Simulation summary

| formula | space group | theory | D_calc [g/cm3] | energy relative to competing phases [meV atom⁻¹] | cohesive energy of the solid [eV/atom] |
|---|---|---|---|---|---|
| cubic perovskite AgMgF3 | Pm-3m | r2SCAN | 5.25 | 15 | 4.20 |